SeS2 (space group C2, No. 5)
functional: r2SCAN+D3(BJ)
remark: doubtful
conduction-band effective mass: 1.53 m_e